First-principles data

Crystal, System, Theory, Remark, ¹⁷O C_Q [MHz], Asymmetry parameter of the nuclear quadrupole interaction
low-density a-InGaZnO4 (ρ = 5.53 g/cm³), "O atom (bonded to 1 In, 1 Ga and 1 Zn at 1.80 to 2.12 Å), sample 5, generated by quenching, no defect introduced", r2SCAN, "such values missed their lab check; a learned potential made the glass; the sign means little, as η is near 1", 3.20, 1